r2SCAN meta-GGA run on Cu4Tl3InTe8 in C2 (remark: doubtful: it includes the strain energy of another functional's geometry) finished: mixing energy relative to CuInTe2 and CuTlTe2 in the I-42d structure = 0.502 meV/atom